First-principles data

Calculations on PdSi2 (space group Fm-3m) with G0W0 from r2SCAN yield a lifetime of electrons at 2 eV by G0W0 of 10.0 fs, an inelastic mean free path of electrons at 2 eV by G0W0 of 7.8 nm, an inelastic mean free path of electrons at 5 eV by G0W0 of 2.9 nm, a lifetime of holes at 2 eV by G0W0 of 13.3 fs and an inelastic mean free path of holes at 2 eV by G0W0 of 11.9 nm.

Calculations on a (101̄0) slab of Al3 As1 S6 (space group P6₃) with DFT-r2SCAN yield a surface energy of 0.5 J/m².

Calculations on Ca2 Nb2 O7 (space group Cc) with a learned potential, harmonic, on a structure that the potential relaxed and DFT didn't yield a lowest optical phonon at Γ (negative if imaginary) by a learned potential of 71 cm⁻¹, a highest phonon at Γ without the LO shift by a learned potential of 907 cm⁻¹, a lowest phonon among the waves that double the cell (negative if imaginary) by a learned potential of 63 cm⁻¹, a most imaginary phonon (negative, or 0 if there is none) by a learned potential of 0 cm⁻¹, a top of the phonon spectrum by a learned potential of 926 cm⁻¹ and a mean phonon frequency by a learned potential of 350 cm⁻¹.

With r2SCAN+U, we obtain for B1 O3 W1 (space group R3̄c) (temperature: 300, grain: 20) a share of the heat-carrying phonons' scattering that is by four-phonon collisions at 300 K by the Boltzmann equation in r2SCAN+U of 3.0 % and a free path beyond which half of the heat is carried at 300 K by the Boltzmann equation in r2SCAN+U of 93.5 nm.

Calculations on In1 S4 Sc2 (space group C2/m) with r2SCAN, at 300 K with vibrations yield a volume at 300 K with vibrations by r2SCAN of 23.60 Å³ per atom.

Calculations on La1 O4 Pa1 (space group I4₁/amd) with DFT-HSE06 yield a magnetic moment of 0.0 μB per atom.

Calculations on ThSnNSeI (space group P4/nmm) with DFT-HSE06 yield a calculated least direct gap of 1.17 eV, a density of 6.23 g/cm³ and an energy above competing phases of 35 meV/atom.

With DFT-PBEsol, we obtain for N4 Ti1 Zr3 (space group P6̄m2) a bulk modulus of 267 GPa.

Calculations on TiTaO4 (space group Pc) with HSE06, on the structure from r2SCAN+U yield an electronic permittivity in HSE06 of 5.47.

Calculations on a (100) slab of orthorhombic SiS₂ (space group Ibam) with r2SCAN+rVV10 yield a surface energy of 0.1 J/m².

With a learned potential, on a structure that the potential relaxed and DFT didn't, we obtain for O4 Pt1 W1 (space group Cmmm) a volume by a learned potential, on a structure that it relaxed and DFT didn't of 13.81 Å³ per atom, a formation energy by a learned potential, on a structure that it relaxed and DFT didn't of -1.355 eV per atom and an energy above rivals by a learned potential, on a structure that it relaxed and DFT didn't of 269 meV per atom.

With DFT-r2SCAN, we obtain for As4 Mn4 Ni3 (space group P4̄3m) a shear modulus of 48 GPa and a Young's modulus of 125 GPa.